Simulation summary

Calculations on the reaction chd* → cyclo[CH2CHCHCHCHCH]* + H* on Mo(110) precovered with 10.7 O per nm² (1.12 nm² cell, chd: 1,3-cyclohexadiene) with harmonic transition-state theory on r²SCAN+rVV10//rev-vdW-DF2 (remark: the same calculation in rev-vdW-DF2 missed its lab check on clean surfaces' barriers; the layer rearranges into a higher form than its reference, and a lower one may exist; the layer has a lower arrangement that the search missed; may be too fast, as any rise to the separated fragments isn't counted) yield a log10 of the forward rate constant in s⁻¹ (200 °C) of 10.1, a log10 of the forward rate constant in s⁻¹ (300 °C) of 10.6 and a log10 of the forward rate constant in s⁻¹ (400 °C) of 10.9.
Calculations on the reaction H2O(g) → OH* + H* (dissociative adsorption) at the two atoms of one dimer (bare Ge and bare Ge) on otherwise Cl-covered Ge(001)-2×1 (2.56 nm² cell) with transition-state theory on r²SCAN+rVV10 (remark: this method missed its lab check on barriers) yield a log10 of the rate of crossing the barrier in s⁻¹ (from the gas at 1 Torr, per free site, 300 °C) of 2.8, a log10 of the rate of crossing the barrier in s⁻¹ (from the gas at 1 Torr, per free site, 400 °C) of 2.7, a log10 of the rate of crossing the barrier in s⁻¹ (from the gas at 1 Torr, per free site, 500 °C) of 2.7, a log10 of the rate constant of crossing the barrier in s⁻¹ (from the adsorbed state, 300 °C) of 4.1, a log10 of the rate constant of crossing the barrier in s⁻¹ (from the adsorbed state, 400 °C) of 5.4 and a log10 of the rate constant of crossing the barrier in s⁻¹ (from the adsorbed state, 500 °C) of 6.4.
With r2SCAN, we obtain for an O atom (bonded to 3 Ga; 3.32 Å from the defect) at an O vacancy (charge +2; the missing O was bonded to 3 Ga; nearest metals Ga at 1.9 Å, Ga at 2.1 Å, Ga at 2.4 Å, Ga at 3.5 Å and Ga at 3.5 Å) in glassy Ga2O3 (remark: such values missed their lab check; a learned potential made the glass) a quadrupole coupling C_Q of ¹⁷O of 5.29 MHz and a field-gradient asymmetry η of 0.49.
Calculations on the Hf_Zn defect in ordered Mg0.25Zn0.75Se [P-43m] (ordered alloy, chemical potentials referenced to the elemental phases) with HSE06 (remark: a hybrid suits this metal reservoir poorly; not checked against measurements) yield a formation energy with Fermi level in mid gap of 0.00 eV, a most stable charge with Fermi level in mid gap of 2 e, a formation energy with Fermi level at valence band top (charge +2) of -2.64 eV and a formation energy with Fermi level at valence band top (charge +1) of -0.80 eV.
Calculations on hydrogen loss from adsorbed CH3OH (CH3OH* → CH3O* + H*) on the Si/Ti-terminated C54-TiSi2(131) slab with bulk axes a < b < c with RPBE//rev-vdW-DF2 yield an activation barrier from the adsorbed reactant of 0.51 eV and an energy of the transition state relative to the gas-phase reactant of -0.26 eV.
With LAK on r²SCAN geometries, we obtain for an O atom (bonded to 2 Ga and 2 Zn at 1.87 to 2.22 Å) in a-Ga-Zn-O (cation ratio Ga:Zn = 5:1) (no defects, quench #5) (remark: such values missed their lab check; a learned potential made the glass; the sign means little, as η is near 1) a quadrupole coupling C_Q of ¹⁷O of -3.16 MHz.
With ωB97M-V//ωB97X-D3(BJ), we obtain for the gas-phase dissociative ionization e⁻ + SnH3(hmds) → SnH3⁺ + hmds + 2 e⁻ (hmds: bis(trimethylsilyl)amido) (remark: not checked against measurements) a thermochemical threshold energy at 0 K of 10.98 eV.
Calculations on the band of the antisymmetric Hf-N stretch of N bonded to two C and Hf (mixed with the rock of CH3 bonded to C; skeletal bend at N bonded to two C and Hf; one mode per cell) at the reacting site after the step Si-H* + Hf(NEt2)4 → Si-Hf(NEt2)3* + HNEt2 on Si(100)-(2×1) with the dangling bond of each dimer atom saturated by H (simulation cell of 1.2 nm²) with rev-vdW-DF2 (remark: the product may have lower forms) yield a mean length of the stretching bonds of 2.024 Å.
Calculations on an O atom (bonded to 2 In and 1 Ga at 1.86 to 2.21 Å) in a-In-Ga-O (cation ratio In:Ga = 2:1) (no defects, quench #5) with LAK on r²SCAN geometries (remark: such values missed their lab check; a learned potential made the glass; the sign means little, as η is near 1) yield a quadrupole coupling C_Q of ¹⁷O of 4.89 MHz.
With PBE0-D3(BJ)/SMD//B3LYP-D4 with no outer waters, we obtain for the aqueous complexation reaction [Sn(H2O)5]2+ + NH2OH = [Sn(NH2OH)(H2O)4]2+ + H2O (ligand, in any protonation state: hydroxylamine) (remark: the same calculation in ωB97M-V/SMD missed its lab check; the method's mean absolute error on like measurements is 10.0 log units) a log10 of the binding constant at 25 °C of 5.2.
With r²SCAN+rVV10, we obtain for the ligand transfer F* + AlCl3 → Cl* + AlFCl2, which hands Cl to a top Al atom (originally bonded to 4 F and 2 O) on amorphous-state AlOF (cell area 1.39 nm²) (remark: one site of one small amorphous model; the starting site has a lower form) a zero-point correction to the adsorption energy before reaction of 0.05 eV and a zero-point correction to the reaction energy (from the separated reactants to the separated products) of -0.01 eV.
Calculations on the etch step (*Si)3CH + NF2(g) → (*Si)3C• + NHF2(g) (NF2• taking H) on (000-1) face of 4H-SiC with one hydrogen atom bonded to every surface carbon atom (in-plane cell area of 0.98 nm²) with rev-vdW-DF2//r²SCAN+rVV10 (remark: r2SCAN+rVV10 missed its lab check on barriers; on the hexagonally stacked one of this polytype's two terraces; semilocal DFT tends to lower or remove radicals' barriers) yield an activation barrier (from the adsorbed state) of 0.70 eV, a transition-state energy (relative to the separated reactants) of 0.54 eV and an overall barrier (largest rise from any state to a later one, desorption included) of 1.25 eV.
With HSE06 ΔSCF on r²SCAN+rVV10 geometries, we obtain for a Ge atom (in GeH3; bonded to 3 H, and to O of the surface) of reacted GeH4 (split into GeH3 (on O) and H (on Hf)) on clean m-HfO2(001) (coverage = 0.95/nm2) (remark: its lab check passed, but had no case like this; the surface is metastable, as it has a lower form; a 3p hole stands in for the 3d one; other products may be lower) a core-level Ge 3d5/2 binding energy (from the vacuum level of the adsorbate-free surface, calibrated to one measured line) of 36.67 eV.
With r2SCAN, we obtain for the C-C pair (C off-centre on a vacant Ni site) in NiSi [Pnma] (MnP type structure, 96-site supercell, 3.61 Å apart, on lattice sites 2.69 Å apart, sharing no host neighbours, each C beside 4 Si and 1 Ni) a change in the relaxation volume on pairing of -3.0 Å³, a largest displacement of a host atom of 0.31 Å, a Bader charge of C of -2.40 e, a shortest C-Si distance of 1.87 Å and a displacement of C off the lattice site of 0.88 Å.
With PBEsol, we obtain for the Ni_Al defect in w-aluminum nitride (-2 charge state with 1 unpaired e⁻) (remark: sensitive to a small gap between the defect's levels) an on-site force constant of Ni (softest direction) of 2.7 eV/Å², an on-site force constant of Ni (intermediate direction) of 7.1 eV/Å² and an on-site force constant of Ni (stiffest direction) of 10.5 eV/Å².
Calculations on a nearest-neighbor Cl_O–Cl_O pair in α-alumina (charge +1, spin 1/2, about C1 symmetry, nucleus: O with 4 Al at 1.80 to 2.01 Å, 1.8 Å from the atom with the most spin) with DD-PBE0 on HSE06 geometries (remark: this charge is never the stable one; the sign means little, as η is near 1) yield a quadrupole coupling eQVzz/h of ¹⁷O of -1.63 MHz.
With transition-state theory on RPBE//r²SCAN+rVV10, we obtain for the reaction B(CH3)3(g) → B(CH3)2* + CH3* (dissociative adsorption) at two neighbouring top atoms (bare C and bare C) on otherwise H-terminated diamond (111) surface (surface supercell of 0.88 nm²) (remark: r2SCAN+rVV10 missed its lab check on barriers; a spin crossing wasn't calculated; a structure isn't fully relaxed; its electronic state is in doubt) a log10 of the rate of crossing the barrier in s⁻¹ (from the gas at 1 Torr, per free site, 700 °C) of -7.8, a log10 of the rate of crossing the barrier in s⁻¹ (from the gas at 1 Torr, per free site, 900 °C) of -6.6 and a log10 of the rate of crossing the barrier in s⁻¹ (from the gas at 1 Torr, per free site, 1100 °C) of -5.7.
Calculations on the reaction Co(acac)3* → Co(CH3C(O)CHC(CH2)O)(acac)2* + H* on Co/Si-terminated CoSi(100) precovered with 1.3 acac per nm² (1.56 nm² cell, acac: acetylacetonate) with harmonic transition-state theory on rev-vdW-DF2 (remark: this method missed its lab check on clean surfaces' barriers; any barrier to entering the layer is left out; may be too fast, as any rise to the separated fragments isn't counted) yield a log10 of the reaction probability per collision from the gas (300 °C, if the layer doesn't block it) of -8.3.
Calculations on a C atom (in C4H9O; bonded to 2 H and 2 C; one of 2 alike) of reacted butanal (turned into C4H9O (with H from the slab, on Ru)) on Ru(0001) with one fcc-bound H atom per top-layer Ru atom (coverage = 0.99/nm2) with RPBE ΔSCF on r²SCAN+rVV10 geometries (remark: not checked against measurements; other products may be lower; the hole is probably overscreened in this small cell) yield a core-level C 1s binding-energy shift (relative to C bonded to 2 H and 2 C in gaseous butanal, a mean over 2 such atoms, after adding the adsorbate-free surface's work function) of -1.40 eV.
With r²SCAN+rVV10 on rev-vdW-DF2 geometries, we obtain for an ordered monolayer of the carboxylic acid C12H24O3 (R-COOH → RCOO* + ½ H2, R = 11-hydroxyundecyl) on pristine Au(111) (3.92 molecules/nm², 2 per cell) (remark: this kind of calculation missed its lab check; such changes were mostly too negative; without the herringbone reconstruction) a change in work function on coating of -0.24 eV.
With r2SCAN, we obtain for C on Zn's site in zinc-blende ZnSe [F-43m] (remark: this charge state isn't settled) a Bader charge of the C atom (defect charge -2) of -0.88 e.
With r2SCAN, we obtain for CdTe (F-43m) with Na replacing 6.25% of the Cd atoms (9.0×10²⁰ cm⁻³) (periodic supercell, dopant charge state q = 0, undoped r2SCAN+rVV10 cell parameters, site point group -43m) (remark: not checked against measurements) a mean nearest-neighbor distance of Na of 2.927 Å, a displacement of Na from the lattice site of 0.00 Å and a mean nearest-neighbor distance of the replaced atom in the undoped host of 2.822 Å.
With optB88-vdW//rev-vdW-DF2, we obtain for the reaction Co(iPr-amd)2* → Co(iPr-amd)* + iPr-amd* on Co/Si-terminated CoSi2(110) (iPr-amd: N,N'-diisopropylacetamidinate) (remark: the same calculation in rev-vdW-DF2 missed its lab check; the surface itself rearranges; DFT didn't follow the whole path; further bonds break past the saddle) an activation barrier from the adsorbed reactant of 0.47 eV and an energy of the transition state relative to the gas-phase reactant of -2.41 eV.
Calculations on a Ga atom (neighbours O at 1.84, 1.88, 1.93, 1.94 and 2.17 Å; nearest metal Zn at 2.90 Å; 2.62 Å from the defect) at interstitial H (charge +1; as a hydroxyl; nearest metals Zn at 2.5 Å, Ga at 2.5 Å, Ga at 2.6 Å, Zn at 2.6 Å and Ga at 2.7 Å) in a-In–Ga–Zn–O with cation ratio In:Ga:Zn = 1:4:1 with r2SCAN (remark: such values missed their lab check; a learned potential made the glass; the sign means little, as η is near 1) yield a quadrupole coupling C_Q of ⁷¹Ga of 14.3 MHz and a field-gradient asymmetry η of 0.97.